ωB97X-D3(BJ) gives the gas-phase ligand exchange MgCp2 + Al(CH3)3 → Mg(CH3)Cp + Al(CH3)2Cp a Mg-C distance (new bond, first product) of 2.07 Å, a MBO(Mg–C) for the new bond in the first product of 0.96, a Hirshfeld charge q(Mg) in the first product of 0.53 e, an Al–C internuclear separation for the new bond in the second-listed product of 2.26 Å, a MBO(Al–C) for the new bond in the second product of 1.88 and a Hirshfeld (stockholder) charge on the second product's Al atom of 0.50 e.